Q: What does r2SCAN give for an In atom (bonded to 6 O; 3.90 Å from the defect) at interstitial H (charge +1; as a hydroxyl; nearest metals Ga at 2.3 Å, Zn at 2.5 Å, Zn at 2.5 Å, In at 2.6 Å and Zn at 2.7 Å) in non-crystalline InGaZnO4 (remark: such values missed their lab check, which had only other elements; a learned potential made the glass)?
A: The quadrupole coupling constant C_Q of ¹¹⁵In is 215 MHz and the asymmetry parameter of the nuclear quadrupole interaction is 0.47.

Task: estimate the LAK on r2SCAN geometries result for an In atom (bonded to 5 O and 1 H; to 5 O without the defect; 2.02 Å from the defect) at interstitial H (charge -1; as H on metal; nearest metals In at 1.9 Å, In at 2.0 Å, In at 2.8 Å, In at 2.8 Å and In at 3.1 Å) in non-crystalline In2O3 (remark: such values missed their lab check, which had only other elements; a learned potential made the glass; usually not the lowest form at this charge; includes a lasting rearrangement of the glass).
Answer: quadrupole coupling constant C_Q of ¹¹⁵In -110 MHz

Task: estimate the LAK on r2SCAN geometries result for an In atom (bonded to 6 O at 2.05 to 2.41 Å) in amorphous indium gallium zinc oxide with an atomic ratio of In:Ga:Zn = 3:1:2 (defect-free, quenched sample 4) (remark: such values missed their lab check, which had only other elements; a learned potential made the glass; the sign means little, as η is near 1).
Answer: quadrupole coupling constant C_Q of ¹¹⁵In -304 MHz

Q: What does LAK on r2SCAN geometries give for an In atom (bonded to 5 O at 2.04 to 2.33 Å) in amorphous In-Ga-Zn oxide (In:Ga:Zn = 4:1:1) (defect-free, quenched sample 2) (remark: such values missed their lab check, which had only other elements; a learned potential made the glass)?
A: The quadrupole coupling constant C_Q of ¹¹⁵In is 109 MHz.

Task: estimate the LAK on r2SCAN geometries result for an In atom (bonded to 5 O; 3.80 Å from the defect) at an O vacancy (charge 0; the missing O was bonded to 1 In and 3 Zn; nearest metals In at 1.5 Å, Zn at 1.7 Å, Zn at 2.4 Å, Zn at 2.4 Å and In at 3.4 Å) in amorphous In-Zn oxide (In:Zn = 1:1) (remark: such values missed their lab check, which had only other elements; a learned potential made the glass).
Answer: quadrupole coupling constant C_Q of ¹¹⁵In -137 MHz

Task: estimate the r2SCAN result for an In atom (bonded to 5 O; 3.63 Å from the defect) at interstitial H (charge +1; as a hydroxyl; nearest metals Zn at 2.4 Å, Zn at 2.5 Å, Zn at 2.6 Å, In at 2.8 Å and In at 3.6 Å) in amorphous indium gallium zinc oxide with an atomic ratio of In:Ga:Zn = 4:2:3 (remark: such values missed their lab check, which had only other elements; a learned potential made the glass; includes a lasting rearrangement of the glass).
Answer: quadrupole coupling constant C_Q of ¹¹⁵In -127 MHz and asymmetry parameter of the nuclear quadrupole interaction 0.74

Q: What does r2SCAN give for an In atom (bonded to 5 O; to 6 O without the defect; 2.34 Å from the defect) at an O vacancy (charge +2; the missing O was bonded to 3 In; nearest metals In at 2.3 Å, In at 2.5 Å, In at 3.0 Å, In at 3.2 Å and In at 3.3 Å) in amorphous In-Ga-Zn oxide (In:Ga:Zn = 5:1:6) (remark: such values missed their lab check, which had only other elements; a learned potential made the glass; includes a lasting rearrangement of the glass; the sign means little, as η is near 1)?
A: The quadrupole coupling constant C_Q of ¹¹⁵In is -267 MHz and the asymmetry parameter of the nuclear quadrupole interaction is 0.97.

Task: estimate the HSE06 on r2SCAN geometries result for an In atom (bonded to 5 O and 1 H; to 6 O without the defect; 2.06 Å from the defect) at an O vacancy holding one H (charge +1; as H on metal; the missing O was bonded to 2 In and 1 Zn; nearest metals In at 2.1 Å, In at 2.1 Å, Zn at 2.2 Å, In at 3.2 Å and Zn at 3.2 Å) in amorphous In-Ga-Zn oxide (In:Ga:Zn = 5:1:3) (remark: such values missed their lab check, which had only other elements; a learned potential made the glass).
Answer: quadrupole coupling constant C_Q of ¹¹⁵In -144 MHz